First-principles data

ScPd2Au6 (C2/m, no. 12)
functional: r2SCAN
unscreened plasma frequency: 5.25 eV
Fermi velocity v_F (rms): 7.92 ×10⁵ m/s
ρλ: 14.9 ×10⁻¹⁶ Ω m²
ħω_p,min: 4.60 eV
ω_p,max: 5.57 eV
ρ_0λ along the best axis: 13.0 ×10⁻¹⁶ Ω m²

BiPtInO6 (P4_2nm, no. 102)
functional: r2SCAN
interband threshold energy E_ib: 1.18 eV
total solar absorptance of an opaque surface: 74 %
T_vis of a 10 nm film: 59 %
spectral extent of optical hyperbolicity: 0.00 eV
mean interband ε″ (800–2500 nm): 0.88

Ag3TcI2Cl6 (C2/m, no. 12)
functional: r2SCAN+rVV10
Ag-4d N(E_F) per eV per Ag atom: 0.38
Tc-4d N(E_F) per eV per Tc atom: 0.31
I-5p N(E_F) per eV per I atom: 0.80
Cl-3p N(E_F) per eV per Cl atom: 0.19

C8H5Br2NO4 (P2_1/c, no. 14)
functional: r2SCAN+rVV10
formation energy relative to the convex hull: 495 meV atom⁻¹
cohesive energy: 4.76 eV/atom
ρ: 2.36 g/cm³

AgBi2RuO6 (R3)
functional: r2SCAN shifted to the HSE06 gap
calculated onset energy in excess of the band gap E_g: 0.08 eV
direct absorption onset at α = 10 μm⁻¹: 1.85 eV
α_dir(589 nm): 30 per μm
ideal solar cell efficiency η (thickness L = 0.5 μm, direct absorption): 26.3 %

Zr6Os7Al16 (Fm-3m)
functional: r2SCAN
optical dielectric constant (real part, 633 nm): -1.1
imaginary relative permittivity (2nk) at 633 nm: 19

Ba3InCl3F6 (P6_3/m, no. 176)
functional: r2SCAN
electron density-of-states effective mass: 0.80 m0
300 K effective density of conduction-band states N_C: 1.8e+19 cm^-3
spacing of the two lowest CBs: 0.45 eV
effective hole mass: 2.3 m0
hole DOS effective mass: 4.4 m0
effective density of states in the valence band at 300 K: 2.3e+20 cm^-3

Fe5Co (P4/mmm)
functional: r2SCAN
C11: 254 GPa
C12: 163 GPa
C13: 149 GPa
C33: 240 GPa
C44: 118 GPa
C66: 120 GPa

NpOCl2 (Immm, no. 71)
functional: r2SCAN+rVV10 shifted to the HSE06 gap
n_∞: 1.90
high-frequency dielectric constant: 3.61
real refractive index (589 nm): 1.94
birefringence Δn at long wavelengths: 0.183
589 nm birefringence: 0.199
Abbe value: 30

Ca4BiAsBr2 (P2/m, no. 10)
functional: r2SCAN+rVV10 shifted to the HSE06 gap
calculated onset energy in excess of the band gap E_g: 0.14 eV
direct absorption onset at α = 10 μm⁻¹: 2.39 eV
α_dir(589 nm): 4.3 per μm
ideal solar cell efficiency η (thickness L = 0.5 μm, direct absorption): 27.4 %

ordered TiIn0.2Al0.8 (P4/mmm, no. 123)
functional: r2SCAN
σ_abs/V for a small spherical nanoparticle in water at λ = 400–700 nm: 17 μm²/μm³
σ_abs/V for a small spherical nanoparticle in water at λ = 700–1350 nm: 6.9 μm²/μm³

GaSb3Se6 (Cmc21)
functional: r2SCAN with spin–orbit coupling
bandgap (r2SCAN, SOC included): 0.97 eV

C14H10O10 (P-1, no. 2)
functional: HSE06
calculated band gap E_g: 2.8 eV

La2Ag3ZnIn4 (P-4m2, no. 115)
functional: r2SCAN
L* (CIELAB colour): 76
CIELAB a*: 5
CIELAB b* (+ yellow, − blue): 5
chroma in the CIE L*a*b* colour space: 7

SrCuAu4Zn2 (R-3m, no. 166)
functional: r2SCAN
volume: 19 Å³/atom

VPd6Au5 (Cmmm, no. 65)
functional: r2SCAN
Fermi-level density of states g(E_F) in the presence of SOC: 0.47 per eV per atom